DFT results

compound; space group; system; theory; remark; result
Au-Ag-Ga compound Au₈Ag₃Ga₂; Cmmm; neutral silver-on-gold antisite defect (9-fold site), 26-atom cell, from the pure elements; r2SCAN+SOC; -; formation energy 0.25 eV
Mo1 S6 Te4 W4; Cm; -; r2SCAN+D3(BJ)-ATM; -; formation energy -0.63 eV/atom
Y-Ni-Ga compound YNi₃Ga₂; P6/mmm; calcium dopant on an yttrium site (6-fold site), 1 in 6; DFT-r2SCAN; -; "lattice constant a 8.896 Å; lattice constant c 3.858 Å; mean distance from the doped site to its 6 nearest neighbours 2.797 Å; change in volume per atom 0.166 %"
lithium scandium iodide LiScI₄; C2/m; atomically thin sheet, 2 layers; HSE06+D3; -; cleavage energy 0.13 J/m2
hafnium titanium niobium silicide Hf₂TiNbSi₈; C222; neutral hafnium-on-silicon antisite defect (next to 3 Hf, 1 Nb, 9 Si and 1 Ti), 36-atom cell, from the pure elements; PET-OMat-S (machine-learned potential); -; formation energy 0.93 eV
Co-Al compound Co₂Al; Cmmm; (100) facet, 8.0 Å film; PET-OMat-S (machine-learned potential); -; surface energy 2.07 J/m2
MgCd2ZnS4; R3m; (11-20) surface, 6.0 Å film; WC; -; electron affinity 3.60 eV
Mo2 Re2 S7 Se1; Pm; neutral interstitial selenium, 24-atom cell, from the pure elements; r2SCAN+D3(BJ); doubtful: the cells may differ in a second way, such as a distortion that only some of them made, so their differences needn't come from the stated change; formation energy 2.93 eV
yttrium silicide Y₃Si₂; P4/mbm; lanthanum dopant on an yttrium site (4-fold site), 1 in 18; DFT-r2SCAN; doubtful: it includes the strain energy of another functional's geometry; substitution energy 0.78 eV
BaCaZn; C2/m; (010) surface, 6.7 Å film; r2SCAN+SOC; -; theoretical band gap 0.00 eV
magnesium nickel oxide Mg₇NiO₈; P4/mmm; neutral oxygen monovacancy (site 3 of 4), 32-atom cell, from the pure elements; r2SCAN+rVV10; doubtful: it includes the strain energy of another functional's geometry; formation energy 7.53 eV
Cu3 Ge1 O4; Pmn2₁; (110) facet, 8.3 Å film; DFT-PBEsol; -; net magnetic moment 0.06 μB/atom
titanium vanadium oxide Ti₅V₃O₁₆; P1; -; DFT-r2SCAN; -; volume 10.5 Å³/atom
gold indium tin antimonide AuIn₂Sn₂Sb; R3̄m; (112̄0) facet, 10.8 Å film; DFT-r2SCAN; -; work function 4.21 eV
ordered Sr₂.₅Ca₀.₅Zn₂; P4/mmm; (101) facet, 11.3 Å film; BEEF-vdW; doubtful: it includes the strain energy of another functional's geometry; surface energy 0.64 J/m2
ScPtSn; P-62m; -; DFT-PBEsol; -; "reflectance at 589 nm 53.67 %; refractive index at 589 nm 4.343; extinction coefficient at 589 nm 2.991; refractive index at 193 nm 1.600; extinction coefficient at 193 nm 2.408"